DFT results

NiSi (MnP-type) (011) twin GB with N interstitials, solute concentration per unit boundary area: 1.51 nm⁻² by r2SCAN + Landauer transport (remark: this method missed its lab check on pure metals' clean boundaries; may not be converged) => additional specific resistance due to the solute 0.030 fΩ m², specific resistance 1.87 fΩ m², mean electron reflection probability 51.3 %, Landauer conductance per unit area 0.2742 ×10¹⁵ S/m²
Ta at the Σ11(113)[11̄0] STGB in bcc Mo, Mo-site substitution, solute areal density 1.01 nm⁻² by r2SCAN + Landauer transport (remark: this method missed its lab check on pure metals' clean boundaries; may not be converged) => additional specific resistance due to the solute -0.005 fΩ m², specific resistance 0.853 fΩ m², mean electron reflection probability 51.0 %, Landauer conductance per unit area 0.5977 ×10¹⁵ S/m²
C interstitial at the asymmetric 64° (8 9̄ 1 12)/(3 2 5̄ 1̄8) grain boundary in hcp Ru, ML-potential energy ranking 101 of 106 (1 = lowest energy), solute loading 0.8 atoms per nm² by PBEsol + Landauer transport (remark: the same calculation in r2SCAN missed its lab check on pure metals' clean boundaries) => additional specific resistance due to the solute 0.060 fΩ m², specific resistance 0.752 fΩ m², average probability that an electron coming from the (8 9̄ 1 12) grain is reflected 55.5 %, average probability that an electron coming from the (3 2 5̄ 1̄8) grain is reflected 57.2 %, Landauer conductance per unit area 0.7494 ×10¹⁵ S/m²
Mn substituting for Cu at the (112)[1-10] symmetric tilt grain boundary in θ-CuAl2, 1.21 solute atoms per nm² by LDA + Landauer transport (remark: the same calculation in r2SCAN missed its lab check on pure metals' clean boundaries; may include another fault beside the boundary; a lower structure may exist; the functionals differ widely on the added resistance; what a magnetic solute adds depends strongly on the functional; the functionals differ on the solute's moment; may not be converged; its magnetic state is unsure) => additional specific resistance due to the solute 0.252 fΩ m², specific resistance 0.746 fΩ m², mean electron reflection probability 43.8 %, Landauer conductance per unit area 0.5870 ×10¹⁵ S/m²
N interstitial at the asymmetric Σ75 (3 4̄ 0)/(2 1̄1 10) grain boundary in fcc Cu (misorientation 52.2°), ML-potential energy ranking 12 of 90 (1 = lowest energy), solute loading 1.04 atoms per nm² by r2SCAN + Landauer transport (remark: this method missed its lab check on pure metals' clean boundaries) => additional specific resistance due to the solute 0.145 fΩ m², specific resistance 0.341 fΩ m², mean electron reflection probability 28.5 %, Landauer conductance per unit area 0.8353 ×10¹⁵ S/m²
S occupying Ru sites at a symmetric tilt boundary in CsCl-type RuAl (Σ = 5, boundary plane (210), tilt axis [001]), solute concentration per unit boundary area: 0.84 nm⁻² by r2SCAN + Landauer transport (remark: this method missed its lab check on pure metals' clean boundaries; may not be converged) => additional specific resistance due to the solute 0.19 fΩ m², specific resistance 1.99 fΩ m², mean electron reflection probability 72.7 %, Landauer conductance per unit area 0.3648 ×10¹⁵ S/m²
Mo substituting for Ni at the Σ3 (112)[1-10] symmetric tilt grain boundary in CsCl-type NiAl, 2.49 solute atoms per nm² by PBEsol + Landauer transport (remark: the same calculation in r2SCAN missed its lab check on pure metals' clean boundaries; may not be converged) => additional specific resistance due to the solute 0.432 fΩ m², specific resistance 0.713 fΩ m², mean electron reflection probability 42.8 %, Landauer conductance per unit area 0.6001 ×10¹⁵ S/m²
Ti at the Σ3 (111)[1-10] symmetric tilt grain boundary (coherent twin) in fcc Rh, substituting for Rh, 3.2 solute atoms per nm² by PBEsol + Landauer transport (remark: the same calculation in r2SCAN missed its lab check on pure metals' clean boundaries; may not be converged) => additional specific resistance due to the solute 0.177 fΩ m², specific resistance 0.255 fΩ m², mean electron reflection probability 36.0 %, Landauer conductance per unit area 1.409 ×10¹⁵ S/m²